DFT results

r²SCAN+U run on monoclinic TiAgF6 (C2) finished: mass per unit volume = 3.77 g/cm³, DOS at EF = 0.05 per eV per atom
GGA-PBE run on cubic InNi4Lu (F-43m) finished: mass per unit volume = 10.14 g/cm³, energy above the convex hull of competing phases = -43 meV per atom, cohesive energy of the solid = 4.65 eV atom⁻¹, DOS at EF = 0.85 per eV per atom
r²SCAN+U run on rhombohedral MnSrCl6 (R3) finished: mass per unit volume = 2.80 g/cm³
r²SCAN run on NpIr2 (Fd-3m) finished: mass per unit volume = 19.04 g/cm³, energy above the convex hull of competing phases = -106 meV per atom, cohesive energy of the solid = 6.92 eV atom⁻¹, DOS at EF = 1.17 per eV per atom
r²SCAN+rVV10 run on Li2MnSnSe4 (I-4) finished: mass per unit volume = 4.17 g/cm³, energy above the convex hull of competing phases = -4 meV per atom, cohesive energy of the solid = 3.57 eV atom⁻¹; vs experiment: Li2MnSnSe4 (orthorhombic): density 4.126 g/cm³ (X-ray density)
r²SCAN run on tetragonal UK2O4 (I4/mmm) finished: mass per unit volume = 5.08 g/cm³, energy above the convex hull of competing phases = -65 meV per atom, cohesive energy of the solid = 5.50 eV atom⁻¹
r²SCAN+rVV10 run on NaAlI4 (Pnma) finished: mass per unit volume = 3.90 g/cm³, cohesive energy of the solid = 2.79 eV atom⁻¹
r²SCAN run on tetragonal Pb9Hg2Cs4 (I4mm) finished: mass per unit volume = 7.02 g/cm³, energy above the convex hull of competing phases = 44 meV per atom, cohesive energy of the solid = 2.18 eV atom⁻¹
r²SCAN+rVV10 run on Ca2BeOsN4 (I-4), no spin finished: mass per unit volume = 5.69 g/cm³, cohesive energy of the solid = 5.17 eV atom⁻¹, DOS at EF = 0.035 per eV per atom
r²SCAN run on rhombohedral FeLaO3 (R-3c) finished: mass per unit volume = 6.67 g/cm³, energy above the convex hull of competing phases = 6 meV per atom, cohesive energy of the solid = 6.21 eV atom⁻¹; vs experiment: FeLaO3 (orthorhombic, Pnma): density 6.63 g/cm³
HSE06+D3 run on KCuGa2Ge2 (R-3m) finished: mass per unit volume = 5.01 g/cm³
r²SCAN run on monoclinic Cs3PO3Se (P21/m) finished: mass per unit volume = 4.45 g/cm³, energy above the convex hull of competing phases = -37 meV per atom, cohesive energy of the solid = 4.14 eV atom⁻¹
r²SCAN+U+rVV10 run on monoclinic TiMnI4 (P2/m) finished: mass per unit volume = 4.94 g/cm³, energy above the convex hull of competing phases = 0 meV per atom
r²SCAN+rVV10 run on trigonal RhCa6 (P-31m) finished: mass per unit volume = 2.19 g/cm³, energy above the convex hull of competing phases = 10 meV per atom, cohesive energy of the solid = 2.89 eV atom⁻¹, DOS at EF = 0.66 per eV per atom
r²SCAN run on monoclinic CoFeAs4 (C2/m), no spin finished: mass per unit volume = 7.57 g/cm³, cohesive energy of the solid = 3.67 eV atom⁻¹
r²SCAN+rVV10 run on tetragonal HgSrSiS4 (I-4) finished: mass per unit volume = 4.49 g/cm³, cohesive energy of the solid = 3.98 eV atom⁻¹